the gas-phase reaction Ge(NHMe)4 → GeH(NHMe)3 + HN=CH2 was studied in transition-state theory on r2SCAN-D4//PBE0-D3(BJ) (remark: not checked against measurements), where its log10 of the HPL rate constant k∞ in s⁻¹ at 200 °C equals -19.0, its log10 of the HPL rate constant k∞ in s⁻¹ at 300 °C equals -13.4 and its log10 of the HPL rate constant k∞ in s⁻¹ at 400 °C equals -9.4.
Bis(ethylcyclopentadienyl)ruthenium adsorbed on a full inhibitor layer of (dimethylamino)trimethylsilane (bound by SiMe3(NMe2) → SiC4H12N* + CH3*; 0.9 per nm²) on bare amorphous Al2O3 (1.11 nm² cell) was studied in transition-state theory on optB88-vdW//r2SCAN+rVV10 (remark: not checked against measurements; one patch of a glass that a learned potential made; with estimated vibrations), where its activation energy for molecular desorption from the Arrhenius equation at 250 °C equals 1.41 eV, its log10[k_des,mol (s⁻¹)] at 150 °C equals 1.4, its log10[k_des,mol (s⁻¹)] at 250 °C equals 4.6 and its log10[k_des,mol (s⁻¹)] at 350 °C equals 6.8.
Within DFT-PBEsol, perovskite CaTiO3 with 1 Ca for Ti and 1 O vacancy in 8 formula units (lowest arrangement found, stress-free, space group P1, pseudocubic axes a ≤ b ≤ c) (remark: not checked against measurements) is found to have a unit-cell dimension a of 3.833 angstrom, a b lattice parameter of 3.845 angstrom, a lattice parameter c of 3.864 angstrom, a unit-cell volume per formula unit (V/Z) of 56.92 Å^3, an average inter-octahedral bond angle at the shared anions of 151.7 degrees and a greatest deviation of any interaxial angle from 90° of 1.5 degrees.
Within optB88-vdW//rev-vdW-DF2, the reaction Ir(CH2CHCH2)(CO)3(g) + Al(C2H5)3(g) → IrAl(s) + 5/6 CH3CHCH2(g) + 13/4 C2H4(g) + 3 CO(g) + H2(g) (remark: this method missed its lab check, putting depositions too far uphill) is found to have a reaction energy (electronic) of 2.27 eV, a ΔG_rxn (200 °C, each gas at 1 bar) of -2.14 eV, a ΔG_rxn (300 °C, each gas at 1 bar) of -2.96 eV and a ΔG_rxn (400 °C, each gas at 1 bar) of -3.76 eV.
the gas-phase reaction NbPhCl4 → NbCl4 + Ph was studied in r2SCAN-D4//PBE0-D3(BJ) (remark: not checked against measurements), where its bond dissociation enthalpy at 298 K equals 201.5 kJ mol⁻¹.
COH on the Si-terminated (111) surface of C54-phase TiSi2 was studied in optB88-vdW//rev-vdW-DF2 (remark: the same calculation in rev-vdW-DF2 missed its lab check), where its E_f [CH4(g)/H2O(g)/H2(g) reference] equals 2.25 eV.
A silicon atom occupying a gallium lattice site in rhombohedral ZnInGaO4 in No. 160 (orientationally averaged, ordered configuration, 1×10²⁰ cm⁻³ defects in the +1 charge state, without scattering by free carriers) was studied in HSE06 (partly with r2SCAN force constants) + T-matrix and Boltzmann transport (remark: the same calculation in r2SCAN missed its lab check on dopants that give free carriers; the defect's scattering is probably a little low; the real, disordered material conducts heat much less well), where its lattice thermal conductivity κ_L at 200 K equals 41.1 W/mK, its lattice thermal conductivity κ_L at 400 K equals 17.0 W/mK and its lattice thermal conductivity κ_L at 600 K equals 10.8 W/mK.
Within HSE06//r2SCAN+rVV10, a SiO2(0001) α-quartz slab, initially clean with siloxane termination, following replacement of oxygen by fluorine (2.8 O nm⁻², 2 F for each) (A = 1.44 nm² per surface cell) (remark: a rebuilt layer, which a real surface needn't reach) is found to have an E_HOMO of the slab's top half (vs. vacuum level) of -10.01 eV and a conduction band edge of the slab's upper half on the absolute (vacuum) scale of -1.75 eV.
the fcc Rh(111)/Ta-terminated NaCl-type TaN(111) (15 atomic layers)/fcc Rh(111) stack (bottom-up layer order, 4:3:4 surface meshes in the common cell, largest strain 0.1%, in-plane misorientation of close-packed rows 30° between layers 1 and 2 and 30° between layers 2 and 3, twinned electrodes) was studied in RPBE (remark: the same calculation in r2SCAN missed its lab check; an idealized interface; a lower structure may exist), where its W_ad between the TaN and the upper Rh equals 5.13 J/m^2.
A free-standing 0.45 nm thick (100) film of RhAl in Pm-3m (3 atomic layers, both faces Al-terminated, 300 K, current along [010]) was studied in PBEsol on rescaled r2SCAN geometries (remark: not checked against measurements; the relaxation wasn't fully converged; functionals differ widely on its moments), where its width-normalised Sharvin conductance G_Sh/W equals 7.12 G₀/nm, its ballistic Landauer conductance per cross-sectional area G/A equals 1.24 ×10¹⁵ S/m², its ratio of ballistic conductance per cross-sectional area to that of the bulk equals 2.57, its (σ/τ)/(σ/τ)_bulk at equal constant τ equals 1.66 and its ratio of majority-spin to total ballistic conductance equals 53 %.
Cl at the Σ5 (310)[001] symmetric tilt grain boundary in fcc Rh (substituting for Rh, 4.38 solute atoms per nm²) was studied in LAK + Landauer transport (remark: the same calculation in r2SCAN missed its lab check on pure metals' clean boundaries; the solute changed the boundary's structure; the functionals differ widely on the added resistance; may not be converged), where its increase in resistance-area product over the clean boundary equals 0.117 fΩ m², its AR equals 0.620 fΩ m², its mean electron reflection probability equals 59.6 % and its G/A (Landauer) equals 0.9623 ×10¹⁵ S/m².
Within scalar-relativistic r2SCAN, the isolated neutral K–Xe diatomic system (energetically lowest electronic state obtained) is found to have a HOMO eigenvalue at an interatomic distance of 0.6 Å of -3.26 eV, a HOMO eigenvalue at an interatomic distance of 0.7 Å of -3.54 eV, a HOMO eigenvalue at an interatomic distance of 0.8 Å of -4.74 eV, a HOMO eigenvalue at an interatomic distance of 0.9 Å of -3.38 eV, a HOMO eigenvalue at an interatomic distance of 1 Å of -2.30 eV and a HOMO eigenvalue at an interatomic distance of 1.1 Å of -2.96 eV.
Within ωB97M-V/SMD//B3LYP-D4, the second transition state in the aqueous cleavage of the Al-F bond of AlF2(H2O)3-F by F⁻ (3 further explicit waters, etchant at 1 mol/L, a path on which the metal first binds the new group; at this point: Al-F breaks) is found to have a Wiberg bond order (WBO) of the aluminum–fluorine bond to the leaving group of 0.11, an IAO partial charge of the central Al of 1.55 e and an IAO partial charge of the leaving fluorine atom of -0.65 e.
B on Si's site in 4H-SiC in P63mc (4H polytype, charge 0, spin 1/2, on the hexagonal site of Si, about Cs symmetry, nucleus: B with 3 C at 1.65 to 1.66 Å, part of the defect, 2.41 Å from the atom with the most spin) was studied in PBEsol on HSE06 geometries, where its a_iso(¹¹B) equals 3.86 MHz, its axial part b of the boron-11 hyperfine tensor (where A∥ = a + 2b) equals 1.64 MHz, its e²qQ/h for ¹¹B equals 3.33 MHz and its spin density integrated over the atom's Voronoi cell equals 0.024 electrons.
Within rev-vdW-DF2, the band of the antisymmetric C-H stretch of CH3 bonded to Si (6 modes per cell) at the reacting site after the step Si-H* + SiMe3(NMe2) → Si-SiMe3* + HNMe2 on H/Si(100)-(2×1) at 1 ML coverage (one H on each dimerized Si) (A_cell = 1.2 nm²) (remark: the product may have lower forms) is found to have an intensity-weighted average harmonic wavenumber of 3008 cm-1.
electron-impact ion-pair formation from gas-phase SnBrI giving SnBr⁺ and I⁻ was studied in PBE0-D3(BJ)//ωB97X-D3(BJ) (remark: not checked against measurements), where its thermodynamic threshold energy at 0 K equals 6.88 eV.
Within optB88-vdW//rev-vdW-DF2, Ta(N(CH3)2)3(ads) on TaSi2(10-12) (Si termination) (remark: the same calculation in rev-vdW-DF2 missed its lab check) is found to have a formation energy w.r.t. Ta(s) + CH4(g) + NH3(g) + H2(g) of 2.29 eV.
the gas-phase dissociative electron attachment e⁻ + SnCl2(OMe2) → SnCl(OMe2) + Cl⁻ was studied in ωB97M-V//ωB97X-D3(BJ) (remark: not checked against measurements), where its thermodynamic threshold energy at 0 K equals 0.54 eV.
antipolar ZrO2, orthorhombic, SG 61 (Pbca) (unstrained) was studied in r2SCAN+rVV10, where its average Bader charge of Zr equals 2.69 e and its average Bader charge of O equals -1.35 e.
polar orthorhombic (Pca21) Hf0.5Zr0.5O2 with Al on 6.25% of the cation sites and compensating vacancies on 1.56% of the O sites ((001) film at +2% biaxial strain, one quasi-random Hf15Zr15Al2O63 cell) was studied in r2SCAN+rVV10 (remark: not checked against measurements), where its average clamped static dielectric constant equals 27.4, its static dielectric constant normal to the film at fixed strain equals 30.3, its mean electronic dielectric constant equals 4.77, its static dielectric constant along the long a axis at fixed strain equals 21.0, its ε_b at fixed strain (static) equals 30.9 and its static dielectric tensor component ε_33 at fixed strain, with 3 along the polar axis c equals 30.3.
A Ga atom (bonded to 5 O; 3.94 Å from the defect) at an O vacancy holding two H (charge +2; as one H on metal and a hydroxyl; the missing O was bonded to 3 Ga; nearest metals Ga at 1.8 Å, Ga at 1.9 Å, Ga at 2.4 Å, Ga at 3.1 Å and Ga at 3.5 Å) in non-crystalline Ga2O3 was studied in DFT-r2SCAN (remark: such values missed their lab check; a learned potential made the glass), where its ⁷¹Ga quadrupole coupling C_Q (eQV_zz/h) equals -12.5 MHz and its EFG tensor asymmetry equals 0.51.
the gas-phase dissociation AsH2(OtBu)⁺ → AsH(OtBu)⁺ + H was studied in ωB97M-V//ωB97X-D3(BJ) (remark: not checked against measurements; the ion is at best metastable), where its dissociation energy at 0 K equals 1.67 eV.
Within CCSD(T)//PBE0-D3(BJ), the gas-phase reaction SiH3(NiPr2) → SiH4 + iPrN=CMe2 (remark: not checked against measurements) is found to have an enthalpy of activation at 298 K (one step) of 296.6 kJ mol⁻¹.
Within DFT-PBEsol, ZnO (wurtzite), Mg content 33.3% of cation sites (relaxed lattice parameters and positions (zero stress), one Zn32Mg16O48 SQS, no configurational averaging) (remark: the same calculation in HSE06 missed its lab check) is found to have a calculated E_g (counting any defect levels) of 1.48 eV.
Within LAK on r2SCAN geometries, an O atom (bonded to 2 In and 2 Zn; 3.35 Å from the defect) at interstitial H (charge +1; as a hydroxyl; nearest metals Zn at 2.3 Å, Zn at 2.5 Å, In at 2.7 Å, Zn at 2.7 Å and In at 2.9 Å) in a-InZnO (In:Zn = 1:1) (remark: such values missed their lab check; a learned potential made the glass; includes a lasting rearrangement of the glass) is found to have a ¹⁷O C_Q of 2.07 MHz.
Within r2SCAN ΔSCF on r2SCAN+rVV10 geometries, a surface N atom (bonded to H and Si, and to C of the adsorbate; donating an H bond to N; 0.6 Å below the adsorbate-free surface's top heavy atom) beside reacted hexafluorobutadiene (split into C4F5 (on N) and F (on Si)) on amorphous Si3N4 with 4.3 NH2 and 4.3 NH per nm² (coverage 0.86 per nm²) (remark: its lab check passed, but had no case like this; one small patch, and a learned potential made the glass; the surface is metastable, as it has a lower form; other products may be lower) is found to have a N 1s binding energy (referenced to the vacuum level of the adsorbate-free surface, calibrated to one measured line) of 402.67 eV, a binding energy offset of the nitrogen 1s photoemission peak from the substrate's own peak of 1.65 eV, a N 1s BE shift from the substrate line (initial-state part only) of 1.19 eV and a N 1s XPS shift due to final-state effects, measured from the substrate's own peak of 0.46 eV.
gaseous ReCl5 (name: rhenium pentachloride) was studied in ωB97M-V//ωB97X-D3(BJ) (remark: not checked against measurements), where its AIE equals 9.64 eV, its vertical electron affinity EA_v equals 3.48 eV and its adiabatic electron affinity (EA_a) equals 4.06 eV.
Tl on Ge's site at the coherent twin boundary on (111) in cubic Ge in No. 227 (net charge -1 e) was studied in HSE06 on r2SCAN geometries (VASP) (remark: not checked against measurements), where its E_seg at the site nearest the fault plane, negative for binding equals -0.031 eV.
Within ωB97M-V//ωB97X-D3(BJ), the gas-phase electron–ZrCl(OH) collision process yielding the Zr(OH)⁺ fragment ion, a neutral Cl atom and 2 free electrons (remark: not checked against measurements; a ground state's spin is unsure) is found to have a thermodynamic threshold energy at 0 K of 11.33 eV.
Ti impurity at the coincidence-matched Ru(0001)/Ta(110) (bcc) heterointerface (area per solute 0.76 nm², surface cell ratio 6:5, relative rotation 19.5°, residual Ta strain 0.2% / -1.8%) was studied in DFT-PBEsol (remark: the same calculation in r2SCAN missed its lab check; an idealized interface, with no sites tried inside the Ta; the conductor would break within itself first), where its change in ideal work of separation per segregant atom, Rice-Wang thermodynamic model, segregant on the Ta fracture surface (negative if embrittling) equals 1.85 eV.
the reaction Ta((CH3)3CN)* → Ta* + (CH3)3CN* on N-terminated ε-TaN(10-11) was studied in harmonic transition-state theory on r2SCAN+rVV10//rev-vdW-DF2 (remark: the same calculation in rev-vdW-DF2 missed its lab check on barriers; no saddle, and the path may rise further), where its log₁₀ of the forward rate constant k_f (s⁻¹) at 200 °C equals 0.8, its log₁₀ of the forward rate constant k_f (s⁻¹) at 300 °C equals 2.9, its log₁₀ of the forward rate constant k_f (s⁻¹) at 400 °C equals 4.4 and its log10 of the reverse rate constant in s⁻¹ at 300 °C, per site at unit coverages equals 5.3.
Within PW6B95-D3(BJ)//ωB97X-D3(BJ), the gas-phase abstraction Ru(CH2CHCHCH2)(PhEt) + CH3 → Ru(cyclo[C(CHCH3)CHCHCHCHCH])(CH2CHCHCH2) + CH4 (PhEt: ethylbenzene) (remark: the same calculation in ωB97M-V missed its lab check on activation energies) is found to have a doublet TS enthalpy relative to isolated reactants (T = 298 K) of 27.0 kJ mol⁻¹.